Simulation summary

* UNi2P2 [I4/mmm, tetragonal]: DFT-HSE06 density of electronic states g(E) within roughly 0.4 eV on either side of the Fermi level 0.352 states/eV per atom, spin polarization near the Fermi level 16.71 %, maximum atom-resolved spin moment 2.035 μB
* Ti6PtSn [Pm-3]: DFT-HSE06 density of electronic states g(E) within roughly 0.4 eV on either side of the Fermi level 0.588 states/eV per atom
* Fe4Co4PtNi [P4mm, tetragonal], molybdenum substitutional on iron (site 1 of 4), 1 of 16 replaced: DFT-r2SCAN density of electronic states g(E) within roughly 0.4 eV on either side of the Fermi level 0.509 states/eV per atom, spin polarization near the Fermi level -33.74 %, maximum atom-resolved spin moment 3.144 μB
* HfPd3 [Pm-3m, cubic]: DFT-HSE06 (remark: doubtful) density of electronic states g(E) within roughly 0.4 eV on either side of the Fermi level 0.262 states/eV per atom
* Zr3AlO [Cmcm, orthorhombic], neutral zirconium vacancy (15-fold site), 30-atom supercell: r²SCAN+SOC density of electronic states g(E) within roughly 0.4 eV on either side of the Fermi level 0.609 states/eV per atom
* YCo2Ga2 [I4/mmm, tetragonal], tantalum substitutional on yttrium, 1 of 5 replaced: DFT-PBEsol density of electronic states g(E) within roughly 0.4 eV on either side of the Fermi level 0.773 states/eV per atom
* Hf5Te4 [I4/m], La substituting for Hf (13-fold site), 6.67% La: AM05 density of electronic states g(E) within roughly 0.4 eV on either side of the Fermi level 0.641 states/eV per atom
* Y2Au3AgGa4 [P-4m2]: r²SCAN+SOC density of electronic states g(E) within roughly 0.4 eV on either side of the Fermi level 0.424 states/eV per atom
* 1T-PtSe2, magnesium substitutional on platinum, 1 of 9 replaced: r²SCAN+D3(BJ) density of electronic states g(E) within roughly 0.4 eV on either side of the Fermi level 0.257 states/eV per atom
* MgIn9Ga2 [P4/mmm, tetragonal]: DFT-r2SCAN density of electronic states g(E) within roughly 0.4 eV on either side of the Fermi level 0.420 states/eV per atom
* Y2Ir3Rh [R-3m, rhombohedral], cobalt substitutional on rhodium, 1 of 4 replaced: DFT-r2SCAN density of electronic states g(E) within roughly 0.4 eV on either side of the Fermi level 0.756 states/eV per atom
* In4Ga3As2Sb5 [P1, triclinic], neutral indium vacancy (site 2 of 4), 28-atom supercell: DFT (LDA) density of electronic states g(E) within roughly 0.4 eV on either side of the Fermi level 0.464 states/eV per atom